DFT results

[PBEsol] MoPt₂Si₂Ge, (010)-oriented slab, thickness: approx. 9 Å, indexing: ordered cell, substitution: Sn for outermost Si: work function = 4.44 eV
[LDA] ScTiSnN in P6₃mc, neutral N vacancy, pure-element reservoirs, 32-atom supercell (remark: doubtful: it includes the strain energy of another functional's geometry): formation energy = 5.34 eV
[HSE06] Ti2MnPt2CuAl2 in P-4m2, Ge substituting for Al, 1 in 8: substitution energy = 1.32 eV
[PBEsol] K₃Rb₅Pd₄S₄Se₄ in P1: formation energy = -0.90 eV/atom
[HSE06] CdZn₄Se₃Te₂ in C2: lattice constant a = 4.199 Å, lattice constant b = 4.218 Å, lattice constant c = 29.91 Å, density = 5.428 g/cm³, mean distance to the nearest neighbour = 2.543 Å, mean distance from Cd to its 4 nearest neighbours = 2.722 Å
[HSE12s] NiPS in Pca2₁, (010)-oriented surface, 11.0 Å slab: work function = 5.36 eV
[PBEsol] Zr4PdAu in P4/mmm, neutral Pd vacancy, 24-atom cell, from the pure elements: formation energy = 2.30 eV
[r2SCAN] mcbirneyite (copper(II) orthovanadate), (001)-oriented surface, 18.2 Å slab: surface energy = 0.60 J/m2
[r2SCAN] In₆GaNAs₆ in Cm, neutral In antisite on the As site (site 3 of 6), cell size N_atoms = 42: mean outward shift of the defect site's first shell of neighbours = 0.131 Å, largest shift of a host atom = 0.268 Å
[PBEsol] Zr₄NbC₄ in I4/m, (001)-oriented surface, 9.3 Å slab: surface energy = 1.81 J/m2
[r2SCAN] Ca2Cu3, (10-10) film, about 11 Å thick, with Eu for the outermost Ca: spin polarisation near the Fermi level = -7.76 %, largest spin moment on one atom = 7.004 μB
[r2SCAN] Ni₄ZnO₅ in C2/m, (100)-oriented surface, 12.8 Å slab (remark: not the ground state): calculated band gap = 0.48 eV
[WC] Ni₈P in I4/mmm, (101)-oriented surface, 9.4 Å slab: work function = 4.63 eV
[r2SCAN+rVV10] CrPd₂O₆ in C2/m: magnetic moment = 0.22 μB/atom
[r2SCAN] β1-Cu3Al in Fm-3m, V substituting for Al, 1 in 8 (remark: doubtful): net spin moment of the cell = 3.093 μB
[PBEsol] LaIrAs₂ in R-3m, (11-20)-oriented surface, 8.1 Å slab: work function = 3.88 eV